First-principles data

Compound  Symmetry  Theory  Remark  Residual resistivity per at.% of excess Si (dilute limit, with Zr vacancy as the compensating defect) [μΩ cm]
ZrSi2  Cmcm  r2SCAN + defect scattering theory  not checked against measurements  67.0